clean ruthenium (0001) surface, reaction Hf(NMe2)4 → Hf(NMe2)3* + NMe2* (Hf(NMe2)4 = tetrakis(dimethylamido)hafnium) at a full inhibitor layer of 1-octanethiol (bound by OctSH → C8H17S* + ½ H2; 5.7 per nm²), less one molecule per cell,, 1.57 nm² cell
functional: optB88-vdW//r2SCAN+rVV10
remark: not checked against measurements; from a constrained structure, not a true saddle; the inhibitors move aside, over an unknown barrier; the reference layer relaxed to a lower form
transition-state energy relative to the separated reactants: 4.88 eV
activation barrier from the adsorbed state: 5.72 eV
ΔETS = ETS(with inhibitor) − ETS(without inhibitor), best site on each surface: 7.44 eV

wurtzite CoO(0001) with 5.7 bridging OH per nm² (a model of cobalt's native oxide), reaction O-H* + Ru(EtCp)2 → O-Ru(EtCp)* + EtCpH (Ru(EtCp)2 = bis(ethylcyclopentadienyl)ruthenium) at a full inhibitor layer of 3-hexyne (bound by hexyne + H* → C6H11*; 2.8 per nm²), less one molecule per cell,, 1.40 nm² cell
functional: r2SCAN+rVV10
remark: not checked against measurements
transition-state energy relative to the separated reactants: 1.94 eV
activation barrier from the adsorbed state: 2.87 eV
ΔETS = ETS(with inhibitor) − ETS(without inhibitor), best site on each surface: 1.11 eV
reaction energy before product desorption, relative to the separated reactants: 1.07 eV
reaction energy between isolated reactants and isolated products: 1.57 eV